DFT results

Q: What does LDA give for ZrS2 (space group Fd-3m)?
A: The shear modulus (VRH average) is 28.91 GPa, the polycrystalline Young's modulus (Hill) is 71.29 GPa, the second-order elastic constant C11 is 70.92 GPa, the second-order elastic constant C12 is 31.25 GPa, the second-order elastic constant C44 is 37.22 GPa and the highest Gamma-point phonon wavenumber of the calculated cell is 335.0 1/cm.

Q: What does EAM (force field) give for CuAu2Pt (space group Cmmm)?
A: The shear modulus (VRH average) is 42.57 GPa, the polycrystalline Young's modulus (Hill) is 118.5 GPa, the Hill-averaged Poisson ratio is 0.392, the vL (polycrystal) is 3.645 km/s, the transverse elastic wave velocity in the polycrystal is 1.535 km/s and the Debye temperature ΘD from the average sound velocity is 209.6 K.